Ga$_{4}$Al$_{3}$N$_{4}$As$_{3}$ [Imm2] by PET-OMat-S (machine-learned potential) => wavenumber of the lowest-lying optical phonon at the Brillouin zone centre (negative if imaginary) 44.44 1/cm
Xe [P6$_{3}$/mmc], pressurized to 1.5 GPa by HSE06+D3 => wavenumber of the lowest-lying optical phonon at the Brillouin zone centre (negative if imaginary) 26.70 1/cm
C$_{5}$H$_{3}$ClN$_{2}$O$_{2}$ [P1], pressurized to 8 GPa by r2SCAN+D3(BJ) => wavenumber of the lowest-lying optical phonon at the Brillouin zone centre (negative if imaginary) 93.22 1/cm
V$_{2}$NbIr$_{3}$ [P4/mmm] by r2SCAN meta-GGA => wavenumber of the lowest-lying optical phonon at the Brillouin zone centre (negative if imaginary) 72.37 1/cm
Li$_{4}$NiN$_{2}$ [Immm] by PET-OMat-S (machine-learned potential) (remark: not the ground state) => wavenumber of the lowest-lying optical phonon at the Brillouin zone centre (negative if imaginary) 178.8 1/cm
tetragonal Ca3 Ce1 Pd4 [P4/mmm] by MACE-MPA-0 (machine-learned potential) => wavenumber of the lowest-lying optical phonon at the Brillouin zone centre (negative if imaginary) 40.48 1/cm
Ga$_{3}$AlNP$_{3}$ [Amm2] by DFT (PBEsol) => wavenumber of the lowest-lying optical phonon at the Brillouin zone centre (negative if imaginary) 76.43 1/cm
MgGeIn2Sb2O8 [Cm] by SevenNet-0 (machine-learned potential) (remark: doubtful: it relaxed to a cell whose proportions differ from the given one's by over 8%) => wavenumber of the lowest-lying optical phonon at the Brillouin zone centre (negative if imaginary) 56.46 1/cm
Cu$_{3}$Al$_{2}$Sn [Amm2] by PET-OMAD-S (machine-learned potential) => wavenumber of the lowest-lying optical phonon at the Brillouin zone centre (negative if imaginary) 66.24 1/cm
MgLu$_{2}$S$_{3}$ [P$\bar{3}$m1] by r2SCAN meta-GGA => wavenumber of the lowest-lying optical phonon at the Brillouin zone centre (negative if imaginary) 93.86 1/cm
LaRuSi$_{2}$ [Cmcm] by DFT (PBEsol) => wavenumber of the lowest-lying optical phonon at the Brillouin zone centre (negative if imaginary) 98.35 1/cm
LaAuCu$_{2}$ [R3m] by SevenNet-l3i5 (machine-learned potential) => wavenumber of the lowest-lying optical phonon at the Brillouin zone centre (negative if imaginary) 68.56 1/cm
Mg$_{2}$TiGeO$_{6}$ [C2/m] by rigid-ion Morse (force field) => wavenumber of the lowest-lying optical phonon at the Brillouin zone centre (negative if imaginary) 107.5 1/cm
C$_{2}$H$_{6}$N$_{10}$S$_{2}$ [P$\bar{1}$], pressurized to 1.5 GPa by HSE06+D3(BJ) => wavenumber of the lowest-lying optical phonon at the Brillouin zone centre (negative if imaginary) 99.78 1/cm
Nb$_{3}$Ge$_{2}$ [P4/mbm] by PET-OMat-S (machine-learned potential) => wavenumber of the lowest-lying optical phonon at the Brillouin zone centre (negative if imaginary) 74.90 1/cm
Eu2Ni3 [P-3m1] by SevenNet-l3i5 (machine-learned potential) (remark: doubtful: it relaxed to a cell whose proportions differ from the given one's by over 8%) => wavenumber of the lowest-lying optical phonon at the Brillouin zone centre (negative if imaginary) 35.19 1/cm